Calculated properties

Task: estimate the HSE06 result for CdS<sub>4</sub>SiSr (space group Ama2).
Answer: calculated least direct gap 3.94 eV

Task: estimate the HSE06 result for TlIrI6 (space group R-3m).
Answer: calculated least direct gap 0.99 eV

Measurements on AgGaSe2 (I-42d) find a band gap of 1.8 eV (chalcopyrite, 298 K, direct) and a density of 5.71 g/cm³ (single crystal).
Task: estimate the HSE06 result for chalcopyrite silver gallium selenide (space group I-42d).
Answer: calculated least direct gap 1.39 eV, density 5.54 g/cm³ and energy above competing phases -64 meV/atom

Task: estimate the HSE06 result for cubic spinel cadmium indate.
Answer: calculated least direct gap 2.61 eV

Task: estimate the HSE06 result for BaScO2F (space group P4/mmm).
Answer: calculated least direct gap 5.25 eV

Q: What does HSE06+D3 give for FO<sub>7</sub>Ta<sub>3</sub> (space group Cmm2)?
A: The calculated least direct gap is 4.66 eV and the density is 8.58 g/cm³.

As measured, AgBr (phase not stated) has a smallest direct gap of 4.44 eV (4.2 K, exciton peak plus binding energy, optical absorption).
Task: estimate the HSE06 result for rock-salt AgBr (space group Fm-3m).
Answer: calculated least direct gap 3.87 eV

Task: estimate the r²SCAN result for Ac<sub>3</sub>AlMgS<sub>7</sub> (space group P6<sub>3</sub>).
Answer: calculated least direct gap 3.21 eV

Task: estimate the r²SCAN result for LiP5 (space group Cmc21).
Answer: calculated least direct gap 0.12 eV

Q: What does HSE06 give for Rb2PbGeBr6 (space group Pc)?
A: The calculated least direct gap is 2.48 eV.

Task: estimate the HSE06 result for CuMn<sub>7</sub>Si<sub>13</sub> (space group Cc).
Answer: calculated least direct gap 1.21 eV

Q: What does HSE06 give for GeNa<sub>2</sub>Se<sub>4</sub>Zn (space group I-4)?
A: The calculated least direct gap is 2.64 eV.